DFT results

orthorhombic Rh5Sn (Cmmm, orthorhombic), (010) surface plane, film thickness 5.8 Å
functional: r2SCAN meta-GGA
work function φ: 4.84 eV

Ru4RhPt3 (P4mm), (110) surface, 5.7 Å film
functional: DFT (PBEsol)
work function φ: 5.22 eV

monoclinic SrSn2Te3 (C2/m, monoclinic), (010) surface plane, film thickness 6.8 Å
functional: r2SCAN+SOC
work function φ: 4.91 eV

hexagonal Nb4AlC2P (P-6m2, hexagonal), (11-20) surface plane, film thickness 6.4 Å
functional: DFT (PBEsol)
work function φ: 3.80 eV